Simulation summary

At the r2SCAN+D4 level, AlCl3 (space group C2/m) shows a net spin moment of 0.00 μ_B/atom.
According to HSE06, Li2Ga2O(BO3)2 (space group P21/m) has a net spin moment of 0.00 μ_B/atom.
At the r²SCAN level, NaLuO2 (space group C2/c) shows a net spin moment of 0.00 μ_B/atom.
At the r²SCAN level, CsHgCl3 (space group I4/mcm) shows a net spin moment of 0.00 μ_B/atom.
According to PBE, Sm2Tl (space group P63/mmc) (remark: 4f moments left out) has a net spin moment of 0.24 μ_B/atom.
At the r2SCAN+U level, CsMnF4 (space group Pmma) shows a net spin moment of 0.00 μ_B/atom.
According to r²SCAN, Tl2PtF6 (space group Fm-3m) has a net spin moment of 0.00 μ_B/atom.
According to r2SCAN+rVV10, LiCu2RhCl6 (space group C2) has a net spin moment of 0.00 μ_B/atom.
According to r2SCAN+rVV10, InTeF7 (space group P-1) has a net spin moment of 0.00 μ_B/atom.
According to r²SCAN, TlZrSe2 (space group P63/mmc) has a net spin moment of 0.00 μ_B/atom.
At the r²SCAN level, Cu2AuGa (space group P4/nmm) shows a net spin moment of 0.00 μ_B/atom.
At the HSE06 level, KCuSe (space group P4/nmm) shows a net spin moment of 0.00 μ_B/atom.